First-principles data

Compound	Space group	Theory	Remark	Result
molybdenum tungsten sulfide (Mo₃WS₁₂)	P1, no. 1	DFT (PBEsol)	-	harmonic mean of the directional hole effective masses 1.017 m₀
K2AuH	R-3m	MS1	-	harmonic mean of the directional hole effective masses 1.977 m₀
Rb2LiZrOF5	I4mm	DFT (r2SCAN)	doubtful	harmonic mean of the directional hole effective masses 2.795 m₀
Cs3Ag2Cl2Br3	I4/mmm	hybrid DFT (HSE06)	-	harmonic mean of the directional hole effective masses 1.277 m₀
strontium magnesium phosphide (Sr₂MgP₂)	Cmc2₁, no. 36	DFT-LDA	-	harmonic mean of the directional hole effective masses 0.512 m₀
chalcopyrite ZnSiN₂	-	AK13	-	harmonic mean of the directional hole effective masses 1.377 m₀
stannite Cu₂ZnSiS₄	I4̄2m, no. 121	DFT (PBEsol)	-	harmonic mean of the directional hole effective masses 0.486 m₀; G_Hill 37.47 GPa; E_Hill 98.97 GPa; elastic modulus C11 124.0 GPa; elastic modulus C12 76.84 GPa
rubidium lithium chloride (RbLiCl₂)	P4/nmm, no. 129	r2SCAN+D3(BJ)	doubtful	harmonic mean of the directional hole effective masses 1.058 m₀
YGa2AlN4	Pmm2	rVV10	-	harmonic mean of the directional hole effective masses 2.220 m₀
LaAlCN₂O₂	P3m1, no. 156	DFT (r2SCAN)	doubtful	harmonic mean of the directional hole effective masses 1.619 m₀
Ga2Al2As3Sb	Cmm2	DFT (PBEsol)	-	harmonic mean of the directional hole effective masses 0.122 m₀; G_Hill 37.46 GPa; E_Hill 94.28 GPa; Poisson's ratio ν_H in the Hill approximation 0.259; Vickers hardness H_V from an empirical formula 5.656 GPa
Ra₄TeSeF₄	Cmmm, no. 65	DFT (PBEsol)	doubtful	harmonic mean of the directional hole effective masses 0.684 m₀
zinc hafnium oxide (Zn₂HfO₄)	C2/m, no. 12	mBEEF	-	harmonic mean of the directional hole effective masses 1.058 m₀
AgCuMgSiTe₄	I4̄, no. 82	r2SCAN+rVV10	-	harmonic mean of the directional hole effective masses 0.279 m₀
cesium tantalum niobium oxide (Cs₂TaNbO₆)	R3m, no. 160	TASK	doubtful	harmonic mean of the directional hole effective masses 2.566 m₀
cadmium zinc telluride (Cd₄ZnTe₅)	R3m, no. 160	DFT (r2SCAN)	-	harmonic mean of the directional hole effective masses 0.222 m₀